Calculated properties

* the first transition state in the aqueous cleavage of the Si-Sb bond of SiH2(OH)-SbH2 (a cluster model of antimony-doped silicon) by water (helped by H3PO4), 3 further explicit waters, etchant at 1 mol/L, direct path with no adduct; at this point: Si-O forms, Si-Sb breaks and H transfer: ωB97M-V/SMD//B3LYP-D4 Wiberg bond index of the Si–Sb bond to the leaving group 0.44, q_IAO(central Si) 1.20 e, intrinsic atomic orbital (IAO) charge of the departing antimony -0.34 e, Wiberg bond order of the Si–O bond being formed 0.57
* first transition state in the aqueous oxidation of the Si-Sb bond of SiF3-SbH2 (a cluster model of antimony-doped silicon) by peracetic acid, 3 further explicit waters, etchant at 1 mol/L, multistep oxidation; at this point: Si-O forms and H transfer: ωB97M-V/SMD//B3LYP-D4 Wiberg bond index of the Si–Sb bond to the leaving group 0.95, q_IAO(central Si) 1.60 e, intrinsic atomic orbital (IAO) charge of the departing antimony 0.20 e, Wiberg bond order of the Si–O bond being formed 0.29